Calculations on Hf₂ZrNi₄Ge₂Si₂ (space group Immm) with r²SCAN yield a lattice parameter a of 3.849 Å, a lattice parameter b of 6.423 Å, a c-axis lattice parameter of 12.74 Å, a ρ_calc of 9.327 g/cc and a nearest-neighbor distance averaged over all atoms of 2.462 Å.
As measured, VB2 (P6/mmm) has a formation enthalpy of -0.7044 eV/atom (hexagonal). Calculations on hexagonal VB₂ with r²SCAN yield a formation energy from the elements of -0.78 eV/atom.
With HSE06+BSE, we obtain for BNH₅Br (space group Cmc2₁) a median energy of optical transitions of 8.748 eV.
Calculations on Ag₂Sb₂SeS₅ (space group Cm) (pressurized to 1.5 GPa) with r²SCAN yield a longest Ag–neighbour distance in the first coordination sphere of 2.742 Å and a relative volume change of -4.029 %.